Simulation summary

r2SCAN meta-GGA run on rhombohedral Ni₂Ru₃ (space group R3̄m) (remark: without LO-TO splitting) finished: highest zone-center phonon = 247 cm-1
r2SCAN meta-GGA run on trigonal Al₃BN₃P (space group P3m1), using the Ga₃BN₃P cell parameters finished: mean distance to the nearest neighbour = 1.867 Å, mean distance from the Al site to its first shell of neighbours = 1.936 Å